Calculated properties

- TaW<sub>2</sub>Mo (010) [Immm, no. 71], 8.9 Å film: PBEsol density of states N(E) averaged over approximately E<sub>F</sub> ± 0.2 eV 0.670 states/eV per atom
- WRu12 [Im-3], (001) surface, 7.1 Å film: HISS density of states N(E) averaged over approximately E<sub>F</sub> ± 0.2 eV 0.798 states/eV per atom
- LaCu<sub>2</sub>Zn<sub>4</sub> [I4/mmm, no. 139]: r²SCAN cell length a 6.639 Å, cell length c 5.124 Å, density ρ 7.758 g cm⁻³, mean nearest-neighbour (NN) spacing 2.598 Å, closest atom–atom distance 2.541 Å
- PbGe<sub>2</sub>F<sub>6</sub> (010) [C2/m, no. 12], 10.4 Å film: HSE06 electron affinity 1.82 eV
- LaCN2F [Cmcm], (100) surface, 7.7 Å film: optPBE-vdW ionization potential (IP) 5.32 eV
- Cs2Rb4Au6Sb3As [Pm]: AM05 (remark: doubtful) directionally averaged hole effective mass (harmonic mean) 0.570 m_e
- Ba4Cu3O6Se [Im-3m]: r²SCAN-L density of states N(E) averaged over approximately E<sub>F</sub> ± 0.4 eV 0.165 states/eV per atom
- Sr<sub>4</sub>MgZn<sub>3</sub> [Pmm2, no. 25], Zr<sub>Sr</sub> center (next to 7 Zn), 1 in 16: r²SCAN density of states N(E) averaged over approximately E<sub>F</sub> ± 0.4 eV 0.854 states/eV per atom